| Compound | System | Theory | Remark | Result |
|---|---|---|---|---|
| splitting of adsorbed O2 into 2 adsorbed oxygen atoms on the rhodium (211) surface bearing 1.7 acetylacetonate groups per square nanometer | 1.78 nm² cell, acac: acetylacetonate | r2SCAN+rVV10//rev-vdW-DF2 | the same calculation in rev-vdW-DF2 missed its lab check on clean surfaces' barriers; any barrier to entering the layer is left out; the slab's lower magnetic state isn't used | transition-state energy relative to the gas-phase reactant -1.91 eV |
| reaction SiHCl3* → SiCl3* + H* on Si-terminated MnP-type RhSi(011) (axes b < a < c) precovered with 10.1 F per nm² | supercell area of 1.58 nm² | rev-vdW-DF2 | this method missed its lab check on clean surfaces' barriers; the layer has a lower arrangement that the search missed; the surface itself rearranges; counts from the reactant's rearranged layer; the top may be too high, as its layer is in a higher form than the reactant's; may include a further rebuilding of the surface; any barrier to entering the layer is left out | transition-state energy relative to the gas-phase reactant 0.25 eV |
| reaction N2H4* → 2 NH2* on Ru(10-15) precovered with 1.2 chd per nm² | 1.69 nm² cell, chd: 1,3-cyclohexadiene | optB88-vdW//rev-vdW-DF2 | the same calculation in rev-vdW-DF2 missed its lab check on clean surfaces' barriers; any barrier to entering the layer is left out | transition-state energy relative to the gas-phase reactant -1.42 eV |
| the reaction Ir(EtCp)(cod)* → Ir(cyclo[C(CH2CH2)CHCHCHCH])(cod)* + H* on Ir(100) | cod: 1,5-cyclooctadiene | RPBE//rev-vdW-DF2 | - | transition-state energy relative to the gas-phase reactant 0.97 eV |
| reaction Si2Cl6* → 2 SiCl3* on Si-terminated CoSi2(111) precovered with 1.3 iPr-amd per nm² | 1.49 nm² cell, iPr-amd: N,N'-diisopropylacetamidinate | RPBE//rev-vdW-DF2 | only an estimate, as no saddle converged | transition-state energy relative to the gas-phase reactant 3.74 eV |
| HCOOH* → HCOO* + H* on Mo(110) already carrying 3.6 × 10¹⁴ PF3/cm² | supercell area of 1.12 nm² | RPBE//rev-vdW-DF2 | any barrier to entering the layer is left out | transition-state energy relative to the gas-phase reactant -0.07 eV |
| dissociation of adsorbed SiH2Cl2 into adsorbed SiH2Cl and Cl on the I-covered, Si-terminated Mo3Si(110) surface (5.9 I nm⁻²) | supercell area of 1.35 nm² | optB88-vdW//rev-vdW-DF2 | the same calculation in rev-vdW-DF2 missed its lab check on clean surfaces' barriers; the saddle has no imaginary mode on a rigid slab; the layer rearranges into a higher form than its reference, and a lower one may exist; any barrier to entering the layer is left out; DFT didn't follow the whole path | transition-state energy relative to the gas-phase reactant 1.59 eV |
| Ti(CH3)Cl3* → TiCl3* + CH3* on Ti-precovered, Al-terminated Al3Ti(110) (17.9 Ti/nm²) | supercell area of 1.4 nm² | RPBE//rev-vdW-DF2 | the saddle has no imaginary mode on a rigid slab; the surface itself rearranges | transition-state energy relative to the gas-phase reactant -4.44 eV |
| reaction Cu(iPr-amd)* → Cu* + iPr-amd* on Al-terminated θ-CuAl2(001) precovered with 2.7 CH3CH(CH2)CH3 per nm² | 1.83 nm² cell, iPr-amd: N,N'-diisopropylacetamidinate | optB88-vdW//rev-vdW-DF2 | the same calculation in rev-vdW-DF2 missed its lab check on clean surfaces' barriers; the surface itself rearranges; counts from the reactant's rearranged layer; the search may have missed a lower arrangement of the layer | transition-state energy relative to the gas-phase reactant -4.05 eV; coverage-induced shift of the transition-state energy from its clean-surface value, both relative to the gas phase -0.19 eV |
| the reaction IrF6* → IrF5* + F* on Si-terminated IrSi(011) (axes b < a < c) precovered with 7.6 I per nm² | 1.57 nm² cell | r2SCAN+rVV10//rev-vdW-DF2 | the same calculation in rev-vdW-DF2 missed its lab check on clean surfaces' barriers; the layer rearranges into a higher form than its reference, and a lower one may exist; any barrier to entering the layer is left out | transition-state energy relative to the gas-phase reactant -2.64 eV |
| the reaction Ni(dmap)2* → Ni(CH3N(CH3)CH2C(CH3)O)(dmap)* + H* on Al/Ni-terminated NiAl(110) precovered with 1.2 dmap per nm² | 1.64 nm² cell, dmap: 1-dimethylamino-2-propoxide | optB88-vdW//rev-vdW-DF2 | the same calculation in rev-vdW-DF2 missed its lab check on clean surfaces' barriers; the layer has a lower arrangement that the search missed; the search may have missed a lower arrangement of the layer; any barrier to entering the layer is left out | transition-state energy relative to the gas-phase reactant -0.60 eV |
| Si3H8* → SiH3SiH2* + SiH3* on Br-precovered, Si-terminated NbSi2(10-12) (6.5 Br/nm²) | supercell area of 1.53 nm² | r2SCAN+rVV10//rev-vdW-DF2 | the same calculation in rev-vdW-DF2 missed its lab check on clean surfaces' barriers; the surface itself rearranges; the layer rearranges into a higher form than its reference, and a lower one may exist; only an estimate, as no saddle converged | transition-state energy relative to the gas-phase reactant 1.94 eV |
| the reaction W(CH3)6* → W(CH2)(CH3)5* + H* on Si-terminated tetragonal WSi2(112) precovered with 18.5 W per nm² | 1.24 nm² cell | RPBE//rev-vdW-DF2 | the layer is metastable; only an estimate, as no saddle converged; further bonds break past the saddle | transition-state energy relative to the gas-phase reactant -2.38 eV |
| the reaction AlH3(N(CH3)3)* → AlH2(N(CH3)3)* + H* on Al-terminated Al3Ta(110) precovered with 8.6 CH3O per nm² | 1.4 nm² cell | RPBE//rev-vdW-DF2 | the layer has a lower arrangement that the search missed; the surface itself rearranges; the layer rearranges into a higher form than its reference, and a lower one may exist; any barrier to entering the layer is left out; only an estimate, as no saddle converged | transition-state energy relative to the gas-phase reactant 1.55 eV |
| reaction Si2H6* → 2 SiH3* on Ni-terminated δ-Ni2Si(100) (axes b < a < c) precovered with 2.9 PF3 per nm² | supercell area of 1.05 nm² | rev-vdW-DF2 | this method missed its lab check on clean surfaces' barriers; the barrier may be too high, as the path starts above the reactants' lowest state; the saddle has no imaginary mode on a rigid slab; the layer rearranges into a higher form than its reference, and a lower one may exist; the barrier may be too low, as DFT didn't follow the whole path; an earlier saddle may be higher | transition-state energy relative to the gas-phase reactant -1.85 eV |
| reaction H2* → 2 H* on Si-terminated TaSi2(10-12) precovered with 15.7 H per nm² | supercell area of 1.53 nm² | RPBE//rev-vdW-DF2 | the layer has a lower arrangement that the search missed; the surface itself rearranges; counts from the reactant's rearranged layer; the search may have missed a lower arrangement of the layer; DFT didn't follow the whole path | transition-state energy relative to the gas-phase reactant 1.19 eV |